With r2SCAN+rVV10, we obtain for Rb₂Na₂CdP₂ in R3̄m, No. 166 a mn* parallel to the (001) plane of 0.28 mₑ and an effective mass of electrons along the crystallographic c axis of 0.29 mₑ. Calculations on Pb₂HgNpO₈ in Cmmm, No. 65 with r2SCAN yield an effective mass of electrons along the crystallographic c axis of 0.72 mₑ, a b-axis electron effective mass of 2.5 mₑ and an a-axis electron effective mass of 4.3 mₑ. With r2SCAN, we obtain for palladium pyrophosphate in C2/m, No. 12 a b-axis electron effective mass of 0.53 mₑ, an electron effective mass at 24° from [101] of 1.1 mₑ and an electron effective mass at 9° from [101̄] of 37 mₑ. Calculations on Cs₂PuS₃ in P2₁/m, No. 11 with r2SCAN+rVV10 yield a b-axis electron effective mass of 9.4 mₑ. Calculations on Na₃U₂TaN₆ in C2/m, No. 12 with r2SCAN yield an effective mass of electrons at an angle of 7° to the crystallographic a axis of 1.0 mₑ, a b-axis electron effective mass of 1.0 mₑ and a me* at 7° from the ab-plane normal of 13 mₑ. Calculations on Rb3K3FeBr8 in C2/m with r2SCAN+U+rVV10 yield an electron effective mass at 2° from the c axis of 22 mₑ. With r2SCAN, we obtain for Rb₂LiPdF₆ in I4/mmm, No. 139 a mn* parallel to the (001) plane of 35 mₑ and an effective mass of electrons along the crystallographic c axis of 36 mₑ. With r2SCAN+rVV10, we obtain for RbKSr₂Bi₂ in P4mm, No. 99 a mn* parallel to the (001) plane of 0.18 mₑ and an effective mass of electrons along the crystallographic c axis of 0.26 mₑ. Calculations on KPdPSe₄ in I4/mcm, No. 140 with r2SCAN+rVV10 yield a mn* parallel to the (001) plane of 0.82 mₑ and an effective mass of electrons along the crystallographic c axis of 0.30 mₑ. Calculations on Ba₄AgAuO₆ in Cmcm, No. 63 with r2SCAN yield an effective mass of electrons along the crystallographic c axis of 1.6 mₑ, an a-axis electron effective mass of 1.8 mₑ and a b-axis electron effective mass of 2.7 mₑ. Calculations on Cs3RbV2O7 in C2/m with r2SCAN yield a b-axis electron effective mass of 3.7 mₑ, an effective mass of electrons normal to the (100) plane of 4.3 mₑ and an effective mass of electrons along the crystallographic c axis of 6.9 mₑ. Calculations on PbMgCdCl₆ in P3̄1c, No. 163 with r2SCAN+rVV10 yield a mn* parallel to the (001) plane of 1.3 mₑ and an effective mass of electrons along the crystallographic c axis of 0.96 mₑ. Calculations on K2HgAuCl6 in C2/m with r2SCAN+rVV10 yield a b-axis electron effective mass of 2.2 mₑ and an effective mass of electrons along the crystallographic c axis of 9.0 mₑ. Calculations on KTlSe in P2₁/m, No. 11 with r2SCAN+rVV10 yield a b-axis electron effective mass of 0.35 mₑ, an electron effective mass at 17° from [101] of 0.36 mₑ and an electron effective mass at 4° from [101̄] of 0.70 mₑ. Calculations on Rb2Y2Se3S in P3m1 with r2SCAN+rVV10 yield a mn* parallel to the (001) plane of 0.52 mₑ and an effective mass of electrons along the crystallographic c axis of 0.69 mₑ. With r2SCAN+U, we obtain for Ra₃MnSn₂O₉ in P3̄m1, No. 164 a mn* parallel to the (001) plane of 0.59 mₑ and an effective mass of electrons along the crystallographic c axis of 0.55 mₑ.